First-principles data

According to DFT (PBE), the (311) surface of V in Im-3m (5.0 Å film) has a vacuum work function of 3.8 eV. Experiment gives V (Im-3m) a work function of 4.11 eV (mean of literature values).

According to DFT (PBEsol), the Cu3Ti-type Cu3Sn (100) surface (8.5-Å-thick slab) has a vacuum work function of 4.7 eV.

At the DFT (PBE) level, a (100) surface slab of NiSi (roughly 8 Å in thickness, outermost Si sites occupied by Ge) shows a vacuum work function of 4.7 eV.

At the r2SCAN meta-GGA level, the orthorhombic GeNi2 (010) surface (3.8-Å-thick slab) shows a vacuum work function of 4.8 eV.

At the DFT (PBEsol) level, the In2P2Sr (11-20) surface in P6_3/mmc, #194 (6.1-Å-thick slab) shows a vacuum work function of 4.0 eV.

At the r2SCAN+rVV10 level, the Mo2W (0001) surface in P-3m1, #164 (13.6-Å-thick slab) shows a vacuum work function of 4.2 eV.

At the revPBE level, the Ag3Pd (100) surface in I4/mmm, #139 (8.2-Å-thick slab) shows a vacuum work function of 4.3 eV.

According to DFT (PBE), the Ag3Mg (100) surface in I4/mmm, #139 (10.2-Å-thick slab) has a vacuum work function of 4.0 eV.

According to r2SCAN meta-GGA, the CoFe2Mn (110) surface in P4/mmm, #123 (5.9-Å-thick slab) has a vacuum work function of 4.8 eV.

According to DFT (PBE), the Al2CuRh (110) surface in P4/mmm, #123 (6.3-Å-thick slab) has a vacuum work function of 4.7 eV.

According to rVV10, a two-dimensional structure of MgSiTe3 in R3m, #160 (2 layers thick) (remark: doubtful) has a vacuum work function of 5.7 eV.

According to DFT-LDA, the AlGeLa (110) surface in I4_1md, #109 (6.0-Å-thick slab) has a vacuum work function of 3.7 eV.